Calculated properties

1. SnO2 (space group Fd-3m): PBE formation energy from the elements -1.2 eV atom⁻¹; vs experiment: SnO2 (rutile, P42/mnm): formation enthalpy -138.8 kcal/mol
2. Hf2TiS6, 2D slab, on the lattice of Hf2ZrS6: PBEsol nearest-neighbor distance averaged over all atoms 2.484 Å, distance between the outermost atomic planes 2.874 Å, mean Ti-site bond distance (CN = 6) 2.453 Å
3. shandite-type Ni3Sn2S2, +1% biaxial strain in the (10-10) plane: PET-OMat-S (machine-learned potential) strain energy per atom 1.299 meV atom⁻¹, mean in-plane stress σ_∥ (positive = tensile) 1.213 GPa
4. Ti3SiGe4 (space group P3m1, #156): r2SCAN density 3.936 g/cm³, nearest-neighbor distance averaged over all atoms 2.473 Å, lattice parameter a 4.049 Å, unit cell dimension c 13.73 Å, mean Ti-site bond distance (CN = 4) 2.530 Å
5. ordered Si1.5Sn0.5C (space group P3m1, #156), at 4 GPa: rev-vdW-DF2 (remark: doubtful: the k-mesh, or the interpolation on it, may be too coarse) N(E) within ~0.2 eV of E_F 0.299 states/eV per atom
6. Ru3PtIrSi5 (space group P4mm, #99): MACE-MPA-0 (machine-learned potential) volume 13 Å3/atom
7. TiGa8 (space group I4/mmm, #139): PET-OMAD-S (machine-learned potential) formation energy from the elements -0.1 eV atom⁻¹
8. TiSiO4 (space group Pnc2), -3% biaxial strain in the (001) plane, other dimensions held: r2SCAN electron effective mass m* 2.27 m_0
9. Pb2YNbO6 (space group Fm-3m, #225): PBE (remark: doubtful) hole conductivity effective mass (directional harmonic mean) 1.832 m_0
10. In2Ga2N3Sb (space group Pm): PET-MAD-S 1.6 (machine-learned potential) lowest optical phonon frequency at Γ (imaginary shown as negative) 47.16 cm^-1
11. CoNi2GeSi2 (space group Pm, #6), +3% biaxial strain in the (001) plane, other dimensions held: PBEsol N(E) within ~0.4 eV of E_F 0.301 states/eV per atom, strain energy per atom 26.07 meV atom⁻¹, mean in-plane stress σ_∥ (positive = tensile) 11.12 GPa
12. Al2InBi3 (space group P6/mmm): PBEsol density 8.260 g/cm³, nearest-neighbor distance averaged over all atoms 3.009 Å, lattice parameter a 5.541 Å, unit cell dimension c 6.017 Å, mean Al-site bond distance (CN = 14) 3.683 Å